Calculations on an O atom (bonded to 3 In and 1 Ga; 2.60 Å from the defect) at an O vacancy holding one H (charge -1; as H on metal; the missing O was bonded to 3 In and 1 Ga; nearest metals Ga at 1.4 Å, In at 2.0 Å, In at 2.5 Å, In at 3.6 Å and Ga at 3.9 Å) in amorphous In-Ga-Zn-O (In:Ga:Zn = 3:1:1) with LAK on r²SCAN geometries (remark: such values missed their lab check; a learned potential made the glass; metals trap two of the electrons, and in HSE06 such forms are almost never as stable as charge +1) yield a quadrupole coupling C_Q of ¹⁷O of -2.56 MHz.

Calculations on RuO4 adsorbed on a full inhibitor layer of pivalic acid (bound by tBuCOOH + OH* → C5H9O2* + H2O; 2.8 per nm²), less one molecule per cell, on amorphous SiO2 with 4.1 OH per nm² (1.45 nm² cell, gas at 10 Pa) with transition-state theory on optB88-vdW//r²SCAN+rVV10 (remark: not checked against measurements; one patch of a glass that a learned potential made; the slab has a lower form; with estimated vibrations) yield a log10 of the equilibrium fractional coverage by the intact molecule, ignoring reactions (250 °C) of -5.9.

Calculations on an O atom (neighbours Zn at 1.96 Å (which has 4 O), Zn at 1.98 Å (4 O), Zn at 1.98 Å (4 O), Zn at 2.13 Å (4 O); 2.45 Å from the defect) with the most spin in its sphere at interstitial H (charge 0; as H on metal; nearest metals Zn at 1.7 Å, Zn at 1.7 Å, Ga at 2.9 Å, Zn at 3.0 Å and Zn at 3.1 Å) in amorphous GaZnO_x (Ga/Zn = 1/5) with LAK on r²SCAN geometries (remark: a learned potential made the glass; the structure isn't a minimum in HSE06; this form is never the stable one in HSE06) yield a net s spin on the atom (in its PAW sphere) of 0.005 electrons and a net p spin on the atom (in its PAW sphere) of 0.150 electrons.

Calculations on Rh substituting for Al at the asymmetric 52.2° grain boundary (3 -4 0)/(2 -11 10) (Σ75) in CsCl-type RhAl (lowest arrangement found, 6.01 antisite atoms per nm²) with LAK + Landauer transport (remark: the same calculation in r2SCAN missed its lab check on pure metals' clean boundaries; a lower structure may exist) yield a specific resistance of 4.68 fΩ m², a mean electron reflection probability (incident from the (3 -4 0) grain) of 65.6 %, a mean electron reflection probability (incident from the (2 -11 10) grain) of 65.3 % and a Landauer conductance per area of 0.1398 ×10¹⁵ S/m².

Calculations on the reaction La-O + NH3 → La-NH2 + H-O of one molecule with one La-O bond in amorphous LaAlO3 network (single 2.28 Å bond picked for low TS energy, attacked La 6-fold coordinated by O, leaving O 3-fold coordinated by La with its other bonds at 103° and 114° to this one) with PBE0-D3(BJ) on r²SCAN+rVV10 geometries (remark: a learned potential made the glass; the attacked bond doesn't fully break) yield a calculated gap of the cell at Γ (at the transition state) of 6.03 eV and a calculated gap of the cell at Γ (in the product) of 6.02 eV.

With rev-vdW-DF2, we obtain for Rh(hfac)(CO) adsorbed on Rh(111) (hfac: hexafluoroacetylacetonate) a shortest bond from adsorbate Rh to surface Rh of 2.45 Å, a shortest bond from adsorbate C to surface Rh of 2.04 Å, a shortest bond from adsorbate O to surface Rh of 2.27 Å, a Rh-C bond length within the adsorbate of 1.96 Å, a longest C-O bond length within the adsorbate of 1.39 Å and a longest Rh-O bond length within the adsorbate of 2.13 Å.

Calculations on cyclo-[CH2CH2CHCHCH] on Si-terminated TaSi2(10-12) with RPBE//rev-vdW-DF2 (remark: the same calculation in rev-vdW-DF2 missed its lab check) yield a formation energy (against CH4(g) and H2(g)) of 5.74 eV.

With r²SCAN ΔSCF on r²SCAN+rVV10 geometries, we obtain for a surface Hf atom (bonded to 6 O, and to F of the adsorbate; 1.1 Å below the adsorbate-free surface's top heavy atom) beside intact adsorbed CF4 on bare monoclinic HfO2(-111) (coverage 0.76 per nm²) (remark: its lab check passed, but had no case like this; less sure for a transition metal in a compound) a core-level Hf 4f7/2 binding-energy shift (relative to the substrate's own line) of 0.29 eV, an initial-state part of the Hf 4f7/2 shift (relative to the substrate's own line) of 0.20 eV and a final-state (screening) part of the Hf 4f7/2 shift (relative to the substrate's own line) of 0.09 eV.

With LAK on r²SCAN geometries, we obtain for an O atom (neighbours Ga at 1.81 Å (which has 4 O), Zn at 1.86 Å (3 O), Zn at 1.96 Å (4 O); 2.75 Å from the defect) at an O vacancy holding one H (charge +1; as H on metal; the missing O was bonded to 2 Ga and 2 Zn; nearest metals Ga at 1.8 Å, Zn at 2.0 Å, Ga at 2.5 Å, Zn at 2.7 Å and Zn at 2.9 Å) in amorphous Ga-Zn oxide (Ga:Zn = 1:1) (remark: such values missed their lab check; a learned potential made the glass) a quadrupole coupling C_Q of ¹⁷O of 4.98 MHz and a field-gradient asymmetry η of 0.56.

With CCSD(T)//ωB97X-D3(BJ), we obtain for gaseous AlH2(SMe) (name: dihydrido(methanethiolato)aluminium) (remark: not checked against measurements) a vertical ionization energy of 9.51 eV, an adiabatic ionization energy of 9.08 eV, an adiabatic electron affinity of 0.41 eV and an anion vertical detachment energy of 1.20 eV.

With LAK on r²SCAN geometries, we obtain for an In atom (bonded to 5 O; 3.99 Å from the defect) at interstitial H (charge +1; as a hydroxyl; nearest metals Zn at 2.5 Å, In at 2.6 Å, In at 2.7 Å, In at 2.9 Å and In at 3.2 Å) in amorphous In-Ga-Zn-O (In:Ga:Zn = 2:1:1) (remark: such values missed their lab check, which had only other elements; a learned potential made the glass) a quadrupole coupling C_Q of ¹¹⁵In of -193 MHz.

With LAK on r²SCAN geometries, we obtain for an O atom (bonded to 2 In and 1 Zn; 2.89 Å from the defect) at interstitial H (charge -1; as a hydroxyl; nearest metals Zn at 2.4 Å, Zn at 2.5 Å, In at 2.5 Å, In at 2.6 Å and In at 2.7 Å) in amorphous InZnO_x (In/Zn = 1/1) (remark: such values missed their lab check; a learned potential made the glass; it may ionize in a larger cell; metals trap two of the electrons, and in HSE06 such forms are almost never as stable as charge +1; includes a lasting rearrangement of the glass) a quadrupole coupling C_Q of ¹⁷O of 3.71 MHz.

With transition-state theory on rev-vdW-DF2//r²SCAN+rVV10, we obtain for the reaction Ru(CO)3(tmm·H)* + H2 → RuH(CO)3(tmm·H)* + H* (with that H on an atom that held the fragment, and then RuC7H8O3 leaves to the gas) on amorphous Ta2O5 surface with 4.7 OH groups per nm² after Ru(tmm)(CO)3 reacts with O-H* to form O-Ru(CO)3(tmm·H)* (1.27 nm² slab cell, gas phase at 10 Pa) (remark: not checked against measurements; one patch of a glass that a learned potential made; the slab has a lower form) a Arrhenius activation energy of the reaction from the adsorbed state (250 °C) of 1.07 eV, a log10 of the rate constant of the reaction from the adsorbed state in s⁻¹ (250 °C) of 1.0, a log10 of the reverse rate constant in s⁻¹ (250 °C) of -0.3, a Arrhenius activation energy of desorption of the gaseous product (250 °C) of 0.82 eV, a log10 of the rate constant of desorption of the gaseous product in s⁻¹ (250 °C) of 11.3 and a log10 of the reaction probability per collision (250 °C) of -9.9.

Calculations on diffusion of the Co vacancy along the coincidence interface of B20 CoSi(001) with Ti-terminated TiN(111) (matched at 6:15 surface cells, rotated by 0°, TiN strained by 1.5% and -2.4%) with RPBE (remark: the same calculation in r2SCAN missed its lab check; an idealized interface; not relaxed in its magnetic state; the saddle's electronic state is unsure; the interface was relaxed in a higher electronic state) yield a migration barrier in the easiest direction minus the bulk's of -0.53 eV and a migration barrier in the easiest direction minus the bulk's, plus the segregation energy of -0.73 eV.

Calculations on an O atom (bonded to 3 In; 3.77 Å from the defect) at interstitial H (charge +1; as a hydroxyl; nearest metals In at 2.4 Å, Zn at 2.5 Å, Zn at 2.6 Å, In at 2.6 Å and Ga at 2.7 Å) in amorphous form of InGaZnO4 with HSE06 on r²SCAN geometries (remark: such values missed their lab check; a learned potential made the glass; the sign means little, as η is near 1) yield a quadrupole coupling C_Q of ¹⁷O of 4.84 MHz.

With LAK on r²SCAN geometries, we obtain for a Ga atom (bonded to 5 O at 1.84 to 2.01 Å) in amorphous In-Ga-Zn-O (In:Ga:Zn = 1:1:4) (quenched, defect-free, sample ID 2) (remark: such values missed their lab check; a learned potential made the glass) a quadrupole coupling C_Q of ⁷¹Ga of 18.4 MHz.